Simulation summary

monoclinic Ga₄Ni₃ (C2/m) by SevenNet-0 (machine-learned potential) (remark: without LO-TO splitting) -> highest Γ-point phonon frequency 265 1/cm